First-principles data

According to HSE06, substitutional F on the O site neighboring substitutional Ga on the Sn site (F_O–Ga_Sn) in rutile SnO2 (P4_2/mnm) (charge +1, spin 1/2, about Cs symmetry, nucleus: O with 1 Ga at 1.97 Å and 2 Sn at 2.09 to 2.10 Å, 2.77 Å from the atom with the most spin, mean of 2 alike) has a p-orbital spin population in the atom's PAW sphere of 0.026 electrons.
According to r2SCAN+rVV10, polar orthorhombic (Pca21) Hf0.5Zr0.5O2 with Gd on 12.5% of the cation sites and F on 6.25% of the anion sites (stress-free, one quasi-random Hf14Zr14Gd4O60F4 cell) has a mean static k value at fixed strain of 22.2, an ε_11^S (static, a = long axis) of 19.7, a low-frequency dielectric constant along [010], clamped cell of 22.8 and a static relative permittivity ε_r along the polar c-axis at constant strain of 24.1.
At the PBEsol on r2SCAN geometries level, an extra Sc atom in porous OSG (SiCOH) with CH3:Si = 2:3 (defect charge +1, ensemble average over cells) (remark: not checked against measurements; the glass is a bond-switching model; a lower path may be missing; a saddle is unconfirmed) shows a migration energy barrier to a distance of 10 Å, referenced to the lowest site of 2.90 eV.
According to HSE06//r2SCAN+rVV10, the reaction HCl(g) → Cl(surface) + 1/2 H2(g) on diamond(100)(2×1) + 11.9 Cl/nm², adsorbed on the bare symmetric-dimer surface (surface unit cell of 1.01 nm²) (remark: r2SCAN+rVV10 missed its lab check on metals; r2SCAN+rVV10's magnetism here may be an artefact) has a mean energy change of the reaction on going from zero to this coverage of -0.21 eV.